{"formula": "CdSc2SnO6", "sg": "R3", "xc": "DFT (PBEsol)", "Debye temperature ΘD from the average sound velocity [K]": 485.1}
{"formula": "orthorhombic PtCo5Al6", "sg": "Cmmm", "case": "P = 8 GPa", "xc": "PBEsol+DMFT", "maximum long-time d-shell magnetic moment in the paramagnetic phase [μ_B]": 0.291, "maximum equal-time d-shell moment [μ_B]": 1.331, "quasiparticle mass enhancement": 1.536}
{"formula": "cubic BaSrAgBi", "sg": "F-43m", "xc": "r2SCAN+rVV10", "lowest photon energy hν with α ≥ 10 μm⁻¹ [eV]": 0.674, "reflectivity R(λ = 589 nm) [%]": 33.81, "index of refraction at 589 nm": 3.322, "extinction coefficient κ (λ = 589 nm)": 1.181, "index of refraction at 193 nm": 0.815, "extinction coefficient κ (λ = 193 nm)": 1.506}
{"formula": "rhombohedral In5AlN4P2", "sg": "R3", "xc": "DFT (PBEsol)", "E_form [eV atom⁻¹]": -0.08}
{"formula": "V8Zn", "sg": "I4/mmm", "case": "+1% uniaxial strain along [100]", "xc": "r2SCAN meta-GGA", "ΔE vs. the undeformed cell [meV per atom]": -0.349, "uniaxial stress (+ tensile, − compressive) [GPa]": 0.043}
{"formula": "cubic Nb6AlSb", "sg": "Pm-3", "case": "using the Nb6AlGa cell parameters", "xc": "mBEEF", "electronic density of states near the Fermi level (within about 0.2 eV) [states/eV per atom]": 1.270}
{"formula": "Ga4AlN2As3", "sg": "R3m", "case": "+2% uniaxial strain along [1-100]", "xc": "r2SCAN meta-GGA", "electronic density of states near the Fermi level (within about 0.2 eV) [states/eV per atom]": 0.059, "ΔE vs. the undeformed cell [meV per atom]": 1.816, "uniaxial stress (+ tensile, − compressive) [GPa]": 1.372}
{"formula": "hexagonal NaScAsH", "sg": "P63mc", "case": "using the NaAlAsH cell parameters", "xc": "HSE06 hybrid DFT", "theoretical band gap [eV]": 2.47}